Simulation summary

La$_{2}$IrO$_{5}$ (space group I4/m)
functional: r2SCAN
stiffness matrix element C$_{16}$: -8.4 GPa

C$_{7}$H$_{6}$BrN$_{3}$O (space group P$\bar{1}$)
functional: r2SCAN+rVV10
stiffness matrix element C$_{45}$: -0.8 GPa
stiffness matrix element C$_{46}$: 0.3 GPa
stiffness matrix element C$_{56}$: -3.6 GPa

C$_{12}$H$_{8}$O$_{10}$P$_{2}$W$_{2}$ (space group P$\bar{1}$)
functional: r2SCAN+rVV10
stiffness matrix element C$_{24}$: 0.5 GPa
stiffness matrix element C$_{25}$: -1.0 GPa
stiffness matrix element C$_{26}$: -3.8 GPa
stiffness matrix element C$_{34}$: 1.5 GPa
stiffness matrix element C$_{35}$: -2.6 GPa
stiffness matrix element C$_{36}$: -1.5 GPa

Co2TiIn (space group P4/mmm)
functional: r2SCAN
stiffness matrix element C$_{11}$: 241 GPa
stiffness matrix element C$_{12}$: 91.6 GPa
stiffness matrix element C$_{13}$: 89.6 GPa
stiffness matrix element C$_{33}$: 219 GPa
stiffness matrix element C$_{44}$: 91.8 GPa
stiffness matrix element C$_{66}$: 101 GPa

LiIO4 (space group P21/c)
functional: r2SCAN
stiffness matrix element C$_{11}$: 48.6 GPa
stiffness matrix element C$_{12}$: 16.1 GPa
stiffness matrix element C$_{13}$: 21.4 GPa
stiffness matrix element C$_{22}$: 56.7 GPa
stiffness matrix element C$_{23}$: 18.1 GPa
stiffness matrix element C$_{33}$: 50.8 GPa

CuF2·2H2O (space group C2/m)
functional: r2SCAN+rVV10
stiffness matrix element C$_{11}$: 49.7 GPa
stiffness matrix element C$_{12}$: 46.5 GPa
stiffness matrix element C$_{13}$: 43.5 GPa
stiffness matrix element C$_{22}$: 119 GPa
stiffness matrix element C$_{23}$: 61.8 GPa
stiffness matrix element C$_{33}$: 98.4 GPa

LiLaTh$_{2}$N$_{4}$ (space group Cmcm)
functional: r2SCAN
stiffness matrix element C$_{11}$: 270 GPa
stiffness matrix element C$_{12}$: 59.1 GPa
stiffness matrix element C$_{13}$: 72.9 GPa
stiffness matrix element C$_{22}$: 216 GPa
stiffness matrix element C$_{23}$: 83.8 GPa
stiffness matrix element C$_{33}$: 207 GPa

Y$_{3}$Rh$_{2}$Ir (space group P$\bar{3}$m1)
functional: r2SCAN
stiffness matrix element C$_{11}$: 178 GPa
stiffness matrix element C$_{12}$: 101 GPa
stiffness matrix element C$_{13}$: 94.8 GPa
stiffness matrix element C$_{33}$: 182 GPa
stiffness matrix element C$_{44}$: 34.0 GPa
stiffness matrix element C$_{14}$: -6.8 GPa

La5Ga4 (space group C2/m)
functional: r2SCAN
stiffness matrix element C$_{44}$: 39.9 GPa
stiffness matrix element C$_{55}$: 16.5 GPa
stiffness matrix element C$_{66}$: 31.0 GPa
stiffness matrix element C$_{15}$: -17.7 GPa
stiffness matrix element C$_{25}$: -0.1 GPa
stiffness matrix element C$_{35}$: -17.0 GPa

PrRu2B2 (space group Fddd)
functional: r2SCAN
stiffness matrix element C$_{44}$: 44.7 GPa
stiffness matrix element C$_{55}$: 57.0 GPa
stiffness matrix element C$_{66}$: 85.2 GPa

orthorhombic URe$_{2}$
functional: r2SCAN
stiffness matrix element C$_{44}$: 9.3 GPa
stiffness matrix element C$_{55}$: 31.1 GPa
stiffness matrix element C$_{66}$: 45.6 GPa

YAg$_{7}$F$_{12}$ (space group P$\bar{1}$)
functional: r2SCAN
stiffness matrix element C$_{24}$: 4.4 GPa
stiffness matrix element C$_{25}$: -3.2 GPa
stiffness matrix element C$_{26}$: 7.7 GPa
stiffness matrix element C$_{34}$: 0.2 GPa
stiffness matrix element C$_{35}$: -1.4 GPa
stiffness matrix element C$_{36}$: -3.6 GPa

CaMn$_{4}$Si$_{5}$O$_{15}$ (space group P$\bar{1}$)
functional: r2SCAN+U
stiffness matrix element C$_{24}$: -6.7 GPa
stiffness matrix element C$_{25}$: -4.1 GPa
stiffness matrix element C$_{26}$: 4.7 GPa
stiffness matrix element C$_{34}$: 10.9 GPa
stiffness matrix element C$_{35}$: 8.1 GPa
stiffness matrix element C$_{36}$: -3.8 GPa

TiGaAl (space group I4$_{1}$/amd)
functional: r2SCAN
stiffness matrix element C$_{11}$: 210 GPa
stiffness matrix element C$_{12}$: 71.2 GPa
stiffness matrix element C$_{13}$: 68.0 GPa
stiffness matrix element C$_{33}$: 219 GPa
stiffness matrix element C$_{44}$: 88.4 GPa
stiffness matrix element C$_{66}$: 97.6 GPa

Y$_{6}$AuSe$_{3}$S$_{2}$ (space group C2/m)
functional: r2SCAN
stiffness matrix element C$_{11}$: 136 GPa
stiffness matrix element C$_{12}$: 41.7 GPa
stiffness matrix element C$_{13}$: 54.4 GPa
stiffness matrix element C$_{22}$: 137 GPa
stiffness matrix element C$_{23}$: 55.1 GPa
stiffness matrix element C$_{33}$: 118 GPa

Mg$_{2}$HfZn$_{6}$ (space group Immm)
functional: r2SCAN
remark: elastically unstable
stiffness matrix element C$_{44}$: 51.5 GPa
stiffness matrix element C$_{55}$: -18.1 GPa
stiffness matrix element C$_{66}$: 54.6 GPa